DFT results

We ran r2SCAN on interstitial Rh diffusion in C1 Zr1 (No. 225) and found that its Bader charge of Rh (in the lowest state) is -1.11 e, its magnetic moment of Rh (in the lowest state) is 0 μB, its relaxation volume (in the lowest state) is 20.6 Å³, its shortest Rh-C distance (in the lowest state) is 2.10 Å and its shortest Rh-Zr distance (in the lowest state) is 2.54 Å.